Calculated properties

Si vacancy with 2 added H atoms near the Si$_{4}$O$_{5}$N$_{2}$/Si(001) interface, 1.0 Å deep in Si, measured from interface 1 by DFT (r2SCAN) (remark: one site in one model; shallow levels aren't counted; includes a wider rearrangement of the stack) => charge state of lowest formation energy over the whole Si band gap 0.00 e
P on Si's site near the interface of HfO2/SiO2 on Si(001), depth 7.2 Å in the Si, upper (001) face against SiO$_{2}$, interface 1 by hybrid DFT (HSE06) (remark: one site in one model; shallow levels aren't counted) => charge state of lowest formation energy over the whole Si band gap 1 e
O dangling bond (backed by one Si) with F in place of the O near the interface of SiO2 on Si(001) (model 2), 3.8 Å into the a-SiO$_{2}$ from interface 2 by hybrid DFT (HSE06) (remark: one site in one model; shallow levels aren't counted) => charge state of lowest formation energy over the whole Si band gap 0.00 e
O interstitial near the interfaces of a Hf$_{0.5}$Zr$_{0.5}$O$_{2}$/SiO$_{2}$/Si(001) gate stack, 1.9 Å into the amorphous Hf0.5Zr0.5O2 from interface 2, the first interface of SiO2 with Hf0.5Zr0.5O2, bonded to 2 Hf + 1 O at charge 0, bonded to 2 Hf + 1 Zr at charge -2 by DFT (r2SCAN) (remark: one site in one model; shallow levels aren't counted) => charge state of lowest formation energy over the whole Si band gap -2 e
interstitial O in the Si$_{2}$N$_{2}$O/Si(001) interface region, 0.3 Å into Si, measured from interface 2, 2 Si bonds (q = 0), 2 Si bonds (q = -2) by HISS (remark: one site in one model; shallow levels aren't counted) => charge state of lowest formation energy over the whole Si band gap 0.00 e
Si vacancy with 2 added H atoms near the Si$_{3}$N$_{4}$/Si(001) interface, 1.2 Å deep in Si, measured from interface 1 by hybrid DFT (HSE06) (remark: one site in one model; shallow levels aren't counted; includes a wider rearrangement of the stack) => charge state of lowest formation energy over the whole Si band gap 0.00 e
interstitial O in the HfO$_{2}$/Si(001) interface region, 0.5 Å into the amorphous HfO2 from interface 1, the upper (001) face of Si against HfO2, bonded to 1 Hf + 2 Si at charge 0, bonded to 1 Hf + 1 Si at charge -2 by HISS (remark: one site in one model; shallow levels aren't counted; the defect moves or rebonds away from this site) => charge state of lowest formation energy over the whole Si band gap 0.00 e